Calculated properties

Experiment gives InSb (F-43m) a thermal conductivity of 0.16 W/(cm K) (300 K, lattice part, n-type). When zinc-blende InSb (space group F4̄3m, cubic) is calculated with PET-OMat-S (machine-learned potential), the mean lattice thermal conductivity at 300 K is 10.71 W/(m K) and the mean lattice thermal conductivity at 300 K with a single isotope of each element is 10.76 W/(m K).
We ran r2SCAN on ScIn₃GaN₅ (space group R3m, rhombohedral) (-0.75% biaxial strain in the (0001) plane) (remark: without LO-TO splitting) and found that its highest zone-center phonon frequency is 694 cm-1.